DFT results

At the r2SCAN level, VFe2S4 [Cm] (remark: doubtful: a missing or small moment may come from starting with too little spin, or none) shows a density ρ of 4.974 g/cm3, an average nearest-neighbor distance of 2.244 Å, a cell length a of 11.74 Å, a lattice parameter b of 3.240 Å, a c of 5.645 Å and a β (conventional cell) of 115.3 °.
According to PBEsol, the (110) surface of Al$_5$Ti$_4$ [I4/mmm, no. 139] (18.3 Å thick layer) has a surface energy per unit area of 2.01 J m-2.
At the PBEsol level, the (11$\bar{2}$0) surface of NiCo$_2$Fe [R3m, no. 160] (4.9 Å thick layer) shows an electron work function of 4.45 eV.
At the PBEsol level, the (110) surface of RuSc$_4$Mg$_3$ [P4/mmm, no. 123] (6.8 Å thick layer) shows a near-Fermi-level density of states (DOS, window half-width ≈ 0.2 eV) of 1.252 states/eV per atom.
According to HSE06, a neutral magnesium vacancy in Zn$_2$CdMgO$_4$ [P2/m, no. 10] (32-atom host supercell) (remark: doubtful: the run may have ended in a false, metastable or unconverged electronic or spin state) has a theoretical largest E$_g$ near the Fermi energy of 2.369 eV and a theoretical electronic gap between occupied and empty levels of 0.000 eV.
At the PBEsol level, ZnBe$_3$Te$_2$S$_2$ [Cmm2, no. 35] shows a density ρ of 4.445 g/cm3, an average nearest-neighbor distance of 2.249 Å, a cell length a of 7.574 Å, a lattice parameter b of 7.613 Å, a c of 5.336 Å and an average distance d$_{avg}$ from Te to the 4 nearest atoms of 2.435 Å.
At the r²SCAN+rVV10 level, W substituting for Fe (site 2 of 2) in FeSi2 [Cmce] (1 in 8) shows a substitution energy of 1.94 eV.
According to HLE17, the (100) surface of IrV$_9$ [C2/m, no. 12] (12.0 Å thick layer) has an electron work function of 4.01 eV.
At the EV93 level, the (010) surface of SnO [P212121] (8.2 Å film) shows an ionization potential of 4.78 eV. Experiment gives SnO (P4/nmm) an ionisation energy of 4.65 eV (film, p-type, measured in air, photoelectron spectroscopy in air).
At the r2SCAN level, Cu substituting for Fe in FeIr3 [Pm-3m] (1 in 8) shows a near-Fermi-level density of states (DOS, window half-width ≈ 0.4 eV) of 0.936 states/eV per atom, a spin polarization near E$_F$ of 17.14 %, a total spin magnetic moment of the cell of 25.97 Bohr magnetons and a max. atomic spin moment m$_s$ of 3.269 Bohr magnetons.
At the rVV10 level, an isolated sheet of NiMg$_2$Br$_6$ [C2/m, no. 12] (1 monolayer) shows an energy of cleavage of 0.26 J m-2.
At the r2SCAN level, Ba2Cu2PSb [Amm2] shows a near-Fermi-level density of states (DOS, window half-width ≈ 0.4 eV) of 0.246 states/eV per atom.
According to SevenNet-l3i5 (machine-learned potential), SnFe$_2$PbO$_6$ [Pmn2$_1$, no. 31] (remark: not the ground state) has a wavenumber of the lowest-lying optical phonon at the Brillouin zone centre (negative if imaginary) of 62.85 cm-1.
At the DD-r²SCANH level, Cs$_5$Br$_3$I$_2$ [C2/m, no. 12] shows a theoretical largest E$_g$ near the Fermi energy of 6.696 eV and a theoretical electronic gap between occupied and empty levels of 6.696 eV.
At the PBEsol level, silver substituting for zinc (next to 2 Cu, 4 Ir and 6 Zn) in Zn$_5$CuIr$_2$ [I4/mmm, no. 139] (1 of 20 replaced) shows a near-Fermi-level density of states (DOS, window half-width ≈ 0.4 eV) of 0.331 states/eV per atom.
At the PBEsol level, Sc$_2$N [R$\bar{3}$m, no. 166] shows a formation energy per atom of -1.38 eV atom⁻¹.
According to LDA, the (11$\bar{2}$0) surface of ScYRb$_2$S$_4$ [P$\bar{3}$m1, no. 164] (9.8 Å thick layer) has an electron affinity of 2.67 eV.
According to HSE06, bismuth substituting for tellurium (site 2 of 3) in ZnCd$_2$Mg$_3$Te$_6$ [P$\bar{4}$m2, no. 115] (1 of 24 replaced) has a theoretical electronic gap between occupied and empty levels of 0.000 eV.
According to TM, the (110) surface of InCu$_8$ [I4/mmm, no. 139] (11.0 Å thick layer) has a theoretical E$_g$ of 0.00 eV.
At the SevenNet-l3i5+D3(BJ) (machine-learned potential) level, SnHgSe2 [R3m] shows a volume per atom of 30.1 Å3/atom.
According to HSE06, the (110) surface of RhNbZr$_2$ [P4/mmm, no. 123] (7.0 Å thick layer) has a near-Fermi-level density of states (DOS, window half-width ≈ 0.2 eV) of 1.176 states/eV per atom.
According to r²SCAN+SOC, the (11$\bar{2}$0) surface of V$_4$N$_2$PAs [P$\bar{6}$m2, no. 187] (6.0 Å thick layer) has a near-Fermi-level density of states (DOS, window half-width ≈ 0.2 eV) of 0.807 states/eV per atom.
At the PET-OMAD-S (machine-learned potential) level, a neutral silver-on-tin antisite defect in SnAg$_7$ [Fm$\bar{3}$m, no. 225] (32-atom supercell, Ag-rich conditions) shows a formation energy E$_f$ of 0.07 eV.
At the PBEsol level, CoTi$_2$ [Fd$\bar{3}$m, no. 227] shows a near-Fermi-level density of states (DOS, window half-width ≈ 0.4 eV) of 1.272 states/eV per atom.